Simulation summary

formula; system; method; remark; shortest O-Ir bond length between adsorbate and surface [Å]; shortest Ti-O bond length between adsorbate and surface [Å]; largest Δr(Ti–O) upon adsorption [Å]; largest Δr(C–O) upon adsorption [Å]; largest Δr(C–H) upon adsorption [Å]
Ti(OMe)4 adsorbed on Ir(111), with a quarter layer of O in fcc hollows (2×2); 0.98 intact molecules per nm²; r2SCAN+rVV10; a bond of the surface opens; 2.10; 1.76; 0.275; 0.023; 0.010